Compound & System & Method & Remark & ¹⁷O QCC (C_Q) [MHz] \\
\hline
amorphous InGaZnO4 with a low mass density of 5.24 g cm⁻³ & O atom (bonded to 2 Ga and 1 Zn at 1.82 to 2.07 Å), non-defective cell, melt-quench realization 2 & r2SCAN with semicore states & such values missed their lab check; a learned potential made the glass; the sign means little, as η is near 1 & -4.71 \\